Simulation summary

r²SCAN gives tetragonal Ga3 Ir4 V1 (I4/mmm) an ε2 at 0.5 eV excluding the intraband (Drude) term of 66, an ε2 at 0.75 eV excluding the intraband (Drude) term of 51, an ε2 at 1 eV excluding the intraband (Drude) term of 33, an ε2 at 1.25 eV excluding the intraband (Drude) term of 30, an ε2 at 1.5 eV excluding the intraband (Drude) term of 37 and an ε2 at 2 eV excluding the intraband (Drude) term of 33.
r2SCAN+rVV10 gives Pd2TiTe6 (C2/m) an ε2 at 3 eV excluding the intraband (Drude) term of 13 and an ε2 at 5 eV excluding the intraband (Drude) term of 4.2.
r²SCAN gives tetragonal Cu1 Pd3 Zr8 (P4/mmm) an ε2 at 0.5 eV excluding the intraband (Drude) term of 47, an ε2 at 0.75 eV excluding the intraband (Drude) term of 46, an ε2 at 1 eV excluding the intraband (Drude) term of 46, an ε2 at 1.25 eV excluding the intraband (Drude) term of 32, an ε2 at 1.5 eV excluding the intraband (Drude) term of 29 and an ε2 at 2 eV excluding the intraband (Drude) term of 28.
r²SCAN gives tetragonal Ag1 La2 Mg1 (P4/mmm) an ε2 at 3 eV excluding the intraband (Drude) term of 8.2 and an ε2 at 5 eV excluding the intraband (Drude) term of 4.5.